According to DFT (r2SCAN), C_Si at an a-type edge threading dislocation in CSi (P63mc, hexagonal) (4H polytype, Burgers vector 1/3⟨11-20⟩, line along [0001], glide plane (1-100), lowest core structure found, one defect per 10.1 Å of line) has a nearest-neighbor distance of C in bulk, q = 0 of 1.67 angstrom, a net charge on the carbon atom from Löwdin population analysis, for the bulk defect with total charge 0 of 0.11 e and a relaxation volume in the bulk, charge state 0 of -9.8 Å3. According to DFT (r2SCAN), C interstitial at the perfect screw (0°) dislocation in Ge (Fd-3m, cubic) (Burgers vector 1/2⟨110⟩, line along ⟨110⟩, core structure: glide set, reconstructed with a double period, one defect per 16.1 Å of line) has a nearest-neighbor distance of C at the dislocation core, charge state 0 of 2.01 angstrom, a net atomic charge of C at the dislocation core from Löwdin population analysis, charge state 0 of -0.68 e, a core-centre distance of the minimum-energy site, charge 0 of 1.1 angstrom and an excess Voronoi volume, in the undecorated dislocation core, of the lowest-energy site for defect charge 0 of 3.8 %.